DFT-r2SCAN run on Nb5Ni4As4 in I4/m finished: imaginary part of the dielectric constant due to interband transitions at 0.5 eV = 61, imaginary part of the dielectric constant due to interband transitions at 0.75 eV = 53, imaginary part of the dielectric constant due to interband transitions at 1 eV = 41, imaginary part of the dielectric constant due to interband transitions at 1.25 eV = 34, imaginary part of the dielectric constant due to interband transitions at 1.5 eV = 29, imaginary part of the dielectric constant due to interband transitions at 2 eV = 22
DFT-r2SCAN run on Ba2Rh2Sn3 in C2/m finished: imaginary part of the dielectric constant due to interband transitions at 0.5 eV = 39, imaginary part of the dielectric constant due to interband transitions at 0.75 eV = 23, imaginary part of the dielectric constant due to interband transitions at 1 eV = 23, imaginary part of the dielectric constant due to interband transitions at 1.25 eV = 15, imaginary part of the dielectric constant due to interband transitions at 1.5 eV = 15, imaginary part of the dielectric constant due to interband transitions at 2 eV = 14
DFT-r2SCAN run on orthorhombic LaIrSn2 in Cmcm finished: imaginary part of the dielectric constant due to interband transitions at 3 eV = 13, imaginary part of the dielectric constant due to interband transitions at 5 eV = 11
DFT-r2SCAN run on hexagonal Zr5GaSb3 in P63/mcm finished: imaginary part of the dielectric constant due to interband transitions at 0.5 eV = 63, imaginary part of the dielectric constant due to interband transitions at 0.75 eV = 52, imaginary part of the dielectric constant due to interband transitions at 1 eV = 44, imaginary part of the dielectric constant due to interband transitions at 1.25 eV = 33, imaginary part of the dielectric constant due to interband transitions at 1.5 eV = 29, imaginary part of the dielectric constant due to interband transitions at 2 eV = 19
r2SCAN+rVV10 run on AgBi2GeTe4 in P2/m finished: imaginary part of the dielectric constant due to interband transitions at 0.5 eV = 17, imaginary part of the dielectric constant due to interband transitions at 0.75 eV = 10, imaginary part of the dielectric constant due to interband transitions at 1 eV = 21, imaginary part of the dielectric constant due to interband transitions at 1.25 eV = 46, imaginary part of the dielectric constant due to interband transitions at 1.5 eV = 50, imaginary part of the dielectric constant due to interband transitions at 2 eV = 44
DFT-r2SCAN run on orthorhombic NiPd5Al6 in Immm finished: imaginary part of the dielectric constant due to interband transitions at 0.5 eV = 28, imaginary part of the dielectric constant due to interband transitions at 0.75 eV = 7.0, imaginary part of the dielectric constant due to interband transitions at 1 eV = 3.2, imaginary part of the dielectric constant due to interband transitions at 1.25 eV = 1.9, imaginary part of the dielectric constant due to interband transitions at 1.5 eV = 1.3, imaginary part of the dielectric constant due to interband transitions at 2 eV = 2.6
DFT-r2SCAN run on monoclinic AgF in P21/m finished: imaginary part of the dielectric constant due to interband transitions at 3 eV = 2.0, imaginary part of the dielectric constant due to interband transitions at 5 eV = 2.2
DFT-r2SCAN run on orthorhombic Y3Cu2 in Cmmm finished: imaginary part of the dielectric constant due to interband transitions at 0.5 eV = 76, imaginary part of the dielectric constant due to interband transitions at 0.75 eV = 51, imaginary part of the dielectric constant due to interband transitions at 1 eV = 34, imaginary part of the dielectric constant due to interband transitions at 1.25 eV = 28, imaginary part of the dielectric constant due to interband transitions at 1.5 eV = 19, imaginary part of the dielectric constant due to interband transitions at 2 eV = 13
DFT-r2SCAN run on tetragonal UTc2Cu in P4/mmm finished: imaginary part of the dielectric constant due to interband transitions at 3 eV = 23, imaginary part of the dielectric constant due to interband transitions at 5 eV = 15
DFT-r2SCAN run on orthorhombic La2Pt2Ga in Cmmm finished: imaginary part of the dielectric constant due to interband transitions at 0.5 eV = 51, imaginary part of the dielectric constant due to interband transitions at 0.75 eV = 32, imaginary part of the dielectric constant due to interband transitions at 1 eV = 27, imaginary part of the dielectric constant due to interband transitions at 1.25 eV = 27, imaginary part of the dielectric constant due to interband transitions at 1.5 eV = 24, imaginary part of the dielectric constant due to interband transitions at 2 eV = 14
DFT-r2SCAN run on hexagonal Nd2RhSi3 in P6/mmm finished: imaginary part of the dielectric constant due to interband transitions at 0.5 eV = 44, imaginary part of the dielectric constant due to interband transitions at 0.75 eV = 25, imaginary part of the dielectric constant due to interband transitions at 1 eV = 23, imaginary part of the dielectric constant due to interband transitions at 1.25 eV = 17, imaginary part of the dielectric constant due to interband transitions at 1.5 eV = 17, imaginary part of the dielectric constant due to interband transitions at 2 eV = 17
DFT-r2SCAN run on cubic HfGa7 in Fm-3m finished: imaginary part of the dielectric constant due to interband transitions at 3 eV = 17, imaginary part of the dielectric constant due to interband transitions at 5 eV = 5.2
DFT-r2SCAN run on orthorhombic Sc2Pd8Si in Immm finished: imaginary part of the dielectric constant due to interband transitions at 0.5 eV = 66, imaginary part of the dielectric constant due to interband transitions at 0.75 eV = 31, imaginary part of the dielectric constant due to interband transitions at 1 eV = 24, imaginary part of the dielectric constant due to interband transitions at 1.25 eV = 23, imaginary part of the dielectric constant due to interband transitions at 1.5 eV = 19, imaginary part of the dielectric constant due to interband transitions at 2 eV = 21
DFT-r2SCAN run on tetragonal HfPt4Zn2Ga in P4/mmm finished: imaginary part of the dielectric constant due to interband transitions at 0.5 eV = 24, imaginary part of the dielectric constant due to interband transitions at 0.75 eV = 22, imaginary part of the dielectric constant due to interband transitions at 1 eV = 26, imaginary part of the dielectric constant due to interband transitions at 1.25 eV = 18, imaginary part of the dielectric constant due to interband transitions at 1.5 eV = 17, imaginary part of the dielectric constant due to interband transitions at 2 eV = 17
DFT-r2SCAN run on rhombohedral YSc2S in R3m finished: imaginary part of the dielectric constant due to interband transitions at 3 eV = 7.3, imaginary part of the dielectric constant due to interband transitions at 5 eV = 4.8
r2SCAN+rVV10 run on tetragonal Ta10SeS3 in P4mm finished: imaginary part of the dielectric constant due to interband transitions at 0.5 eV = 87, imaginary part of the dielectric constant due to interband transitions at 0.75 eV = 52, imaginary part of the dielectric constant due to interband transitions at 1 eV = 34, imaginary part of the dielectric constant due to interband transitions at 1.25 eV = 28, imaginary part of the dielectric constant due to interband transitions at 1.5 eV = 27, imaginary part of the dielectric constant due to interband transitions at 2 eV = 21
DFT-r2SCAN run on orthorhombic CaCuZn in Imm2 finished: imaginary part of the dielectric constant due to interband transitions at 0.5 eV = 65, imaginary part of the dielectric constant due to interband transitions at 0.75 eV = 48, imaginary part of the dielectric constant due to interband transitions at 1 eV = 30, imaginary part of the dielectric constant due to interband transitions at 1.25 eV = 24, imaginary part of the dielectric constant due to interband transitions at 1.5 eV = 21, imaginary part of the dielectric constant due to interband transitions at 2 eV = 15
DFT-r2SCAN run on Ba2Mg6Al3 in P-62m finished: imaginary part of the dielectric constant due to interband transitions at 3 eV = 10, imaginary part of the dielectric constant due to interband transitions at 5 eV = 2.4
DFT-r2SCAN run on monoclinic Pd8InSb2 in C2/m finished: imaginary part of the dielectric constant due to interband transitions at 3 eV = 10, imaginary part of the dielectric constant due to interband transitions at 5 eV = 6.0
DFT-r2SCAN run on tetragonal TiWIr6 in P4/mmm finished: imaginary part of the dielectric constant due to interband transitions at 3 eV = 39, imaginary part of the dielectric constant due to interband transitions at 5 eV = 11
DFT-r2SCAN run on orthorhombic La2Pd4Ga3 in Cmce finished: imaginary part of the dielectric constant due to interband transitions at 0.5 eV = 91, imaginary part of the dielectric constant due to interband transitions at 0.75 eV = 52, imaginary part of the dielectric constant due to interband transitions at 1 eV = 41, imaginary part of the dielectric constant due to interband transitions at 1.25 eV = 28, imaginary part of the dielectric constant due to interband transitions at 1.5 eV = 24, imaginary part of the dielectric constant due to interband transitions at 2 eV = 16
DFT-r2SCAN run on tetragonal TaV2W2Si10 in I4/mmm finished: imaginary part of the dielectric constant due to interband transitions at 3 eV = 17, imaginary part of the dielectric constant due to interband transitions at 5 eV = 24
DFT-r2SCAN run on tetragonal Y2MgCu4Ga3 in P-4m2 finished: imaginary part of the dielectric constant due to interband transitions at 0.5 eV = 94, imaginary part of the dielectric constant due to interband transitions at 0.75 eV = 45, imaginary part of the dielectric constant due to interband transitions at 1 eV = 25, imaginary part of the dielectric constant due to interband transitions at 1.25 eV = 17, imaginary part of the dielectric constant due to interband transitions at 1.5 eV = 16, imaginary part of the dielectric constant due to interband transitions at 2 eV = 6.2
r2SCAN+rVV10 run on tetragonal Sn3Bi in P4/mmm finished: imaginary part of the dielectric constant due to interband transitions at 0.5 eV = 129, imaginary part of the dielectric constant due to interband transitions at 0.75 eV = 100, imaginary part of the dielectric constant due to interband transitions at 1 eV = 62, imaginary part of the dielectric constant due to interband transitions at 1.25 eV = 33, imaginary part of the dielectric constant due to interband transitions at 1.5 eV = 19, imaginary part of the dielectric constant due to interband transitions at 2 eV = 8.4
DFT-r2SCAN run on Zn2Ga3Al2 in Immm finished: imaginary part of the dielectric constant due to interband transitions at 0.5 eV = 118, imaginary part of the dielectric constant due to interband transitions at 0.75 eV = 118, imaginary part of the dielectric constant due to interband transitions at 1 eV = 85, imaginary part of the dielectric constant due to interband transitions at 1.25 eV = 59, imaginary part of the dielectric constant due to interband transitions at 1.5 eV = 54, imaginary part of the dielectric constant due to interband transitions at 2 eV = 33
DFT-r2SCAN run on rhombohedral Ca2InN in R-3m finished: imaginary part of the dielectric constant due to interband transitions at 0.5 eV = 48, imaginary part of the dielectric constant due to interband transitions at 0.75 eV = 14, imaginary part of the dielectric constant due to interband transitions at 1 eV = 11, imaginary part of the dielectric constant due to interband transitions at 1.25 eV = 10, imaginary part of the dielectric constant due to interband transitions at 1.5 eV = 8.7, imaginary part of the dielectric constant due to interband transitions at 2 eV = 3.5
DFT-r2SCAN run on Na3PtH4 in Cmcm finished: imaginary part of the dielectric constant due to interband transitions at 0.5 eV = 5.8, imaginary part of the dielectric constant due to interband transitions at 0.75 eV = 2.9, imaginary part of the dielectric constant due to interband transitions at 1 eV = 1.7, imaginary part of the dielectric constant due to interband transitions at 1.25 eV = 1.5, imaginary part of the dielectric constant due to interband transitions at 1.5 eV = 1.8, imaginary part of the dielectric constant due to interband transitions at 2 eV = 1.1
DFT-r2SCAN run on tetragonal Ba2Ga4SnGe3 in P-4m2 finished: imaginary part of the dielectric constant due to interband transitions at 3 eV = 20, imaginary part of the dielectric constant due to interband transitions at 5 eV = 6.1
DFT-r2SCAN run on orthorhombic Y2NiAg in Amm2 finished: imaginary part of the dielectric constant due to interband transitions at 3 eV = 8.9, imaginary part of the dielectric constant due to interband transitions at 5 eV = 4.5
DFT-r2SCAN run on orthorhombic LiNi3Ge in Cmcm finished: imaginary part of the dielectric constant due to interband transitions at 0.5 eV = 77, imaginary part of the dielectric constant due to interband transitions at 0.75 eV = 41, imaginary part of the dielectric constant due to interband transitions at 1 eV = 30, imaginary part of the dielectric constant due to interband transitions at 1.25 eV = 25, imaginary part of the dielectric constant due to interband transitions at 1.5 eV = 20, imaginary part of the dielectric constant due to interband transitions at 2 eV = 16
DFT-r2SCAN run on trigonal Y3As2Se in P-3m1 finished: imaginary part of the dielectric constant due to interband transitions at 3 eV = 8.2, imaginary part of the dielectric constant due to interband transitions at 5 eV = 9.0
DFT-r2SCAN run on cubic BaNiZn3 in Pm-3m finished: imaginary part of the dielectric constant due to interband transitions at 0.5 eV = 15, imaginary part of the dielectric constant due to interband transitions at 0.75 eV = 34, imaginary part of the dielectric constant due to interband transitions at 1 eV = 7.5, imaginary part of the dielectric constant due to interband transitions at 1.25 eV = 4.3, imaginary part of the dielectric constant due to interband transitions at 1.5 eV = 9.3, imaginary part of the dielectric constant due to interband transitions at 2 eV = 19